Simulation summary

[r2SCAN+rVV10//rev-vdW-DF2] bond-breaking step MoOI2* → MoOI* + I* on oxygen-precovered molybdenum (110), 10.7 O nm⁻², 1.12 nm² surface supercell (remark: the same calculation in rev-vdW-DF2 missed its lab check on clean surfaces' barriers; the layer rearranges into a higher form than its reference, and a lower one may exist; an adsorbed state may be short-lived; the layer has a lower arrangement that the search missed; the barrier may be too high, as the path starts above the reactants' lowest state; no saddle, and the path may rise further): maximum energy along the proposed reaction path, relative to the adsorbed reactant = 2.01 eV
[r2SCAN+rVV10//rev-vdW-DF2] reaction Al(CH3CH(CH2)CH3)(Cp)* → Al(CH3CH(CH2)CH3)* + (Cp)* on Al-terminated θ-CuAl2(001) (remark: the same calculation in rev-vdW-DF2 missed its lab check; a bond is so stretched that an adsorbate may be little more than its pieces; the path may not begin at the reactant's pose; no saddle was found on the path): maximum energy along the proposed reaction path, relative to the adsorbed reactant = 0.02 eV
[r2SCAN+rVV10//rev-vdW-DF2] Ni adatom formation via Ni(CH3CH(CH3)NCHCNCH(CH3)CH3)* → Ni* + CH3CH(CH3)NCHCNCH(CH3)CH3* on the Si-terminated (111) face of NiSi2 (remark: the same calculation in rev-vdW-DF2 missed its lab check; no saddle, as the path falls straight to the products): maximum energy along the proposed reaction path, relative to the adsorbed reactant = 0.44 eV
[optB88-vdW//rev-vdW-DF2] elementary step CH3CH(CH3)C(CH3)CH3* + * → CH3C(CH3)C(CH3)CH3* + H* on Ru(0001) (remark: the same calculation in rev-vdW-DF2 missed its lab check; no saddle, as the path falls straight to the products): maximum energy along the proposed reaction path, relative to the adsorbed reactant = 0.26 eV
[RPBE//rev-vdW-DF2] elementary step OOH* + * → OH* + O* on Ir(111) (remark: no saddle was found on the path): maximum energy along the proposed reaction path, relative to the adsorbed reactant = 0.00 eV
[optB88-vdW//rev-vdW-DF2] elementary step AlH2F* + * → AlHF* + H* on W(110) (remark: the same calculation in rev-vdW-DF2 missed its lab check; no saddle, as the path falls straight to the products): maximum energy along the proposed reaction path, relative to the adsorbed reactant = 0.04 eV, energy of the highest point on the proposed path relative to the gas-phase reactant = -3.13 eV
[r2SCAN+rVV10//rev-vdW-DF2] decomposition of adsorbed Ta(NH)Cl3 to adsorbed Ta(NH)Cl2 and adsorbed Cl on the nitrogen-terminated (10-11) face of ε-TaN (remark: the same calculation in rev-vdW-DF2 missed its lab check; no saddle, as the path falls straight to the products; the top lies below the separated reactants or products): maximum energy along the proposed reaction path, relative to the adsorbed reactant = -0.02 eV
[rev-vdW-DF2] Al(C2H5)2I(a) → Al(C2H5)2(a) + I(a) on Al3Sc(111)-Al/Sc (remark: this method missed its lab check; an adsorbate has partly split; no saddle, as the path falls straight to the products): maximum energy along the proposed reaction path, relative to the adsorbed reactant = 0.05 eV
[optB88-vdW//rev-vdW-DF2] AlClI3(a) → AlI3(a) + Cl(a) on NiAl(110)-Al/Ni (remark: the same calculation in rev-vdW-DF2 missed its lab check; an adsorbate has partly split; no saddle was found on the path): maximum energy along the proposed reaction path, relative to the adsorbed reactant = 0.73 eV
[rev-vdW-DF2] surface step Mo(CH3NCH2)(ads) → Mo(ads) + CH3NCH2(ads) on tetragonal-phase MoSi2(112) with Si termination (remark: this method missed its lab check; no saddle was found on the path): maximum energy along the proposed reaction path, relative to the adsorbed reactant = 1.45 eV
[r2SCAN+rVV10//rev-vdW-DF2] Rh(PF3)* → Rh* + PF3* on the Rh(211) surface (remark: the same calculation in rev-vdW-DF2 missed its lab check; no saddle, as the path falls straight to the products; the slab's lower magnetic state isn't used): maximum energy along the proposed reaction path, relative to the adsorbed reactant = 0.07 eV
[rev-vdW-DF2] SiI2OC(CH3)(CHC(CH3)(O))* → SiIOC(CH3)(CHC(CH3)(O))* + I* on Ni/Si-terminated NiSi(111) (remark: this method missed its lab check; no saddle was found on the path): maximum energy along the proposed reaction path, relative to the adsorbed reactant = 0.20 eV